Computed values

Formula  Space group  Case  Theory  Energy relative to the R3 ordering with 70% unlike pairs [meV/atom]
lithium niobium bismuth oxide (Li₂NbBiO₆)  R3, rhombohedral  50% unlike-species pairs, R3 ordering  DFT-PBEsol  88.42